## α-Al2O3 (R-3c), La on Al's site next to Zr on Al's site, in its lowest form at each charge
HSE06 results
remark: not checked against measurements
defect relaxation volume in charge state -1 at EF = E_VBM: 33.8 Å^3
relaxation volume in charge state -1 with the Fermi level at the conduction band minimum: 25.6 Å^3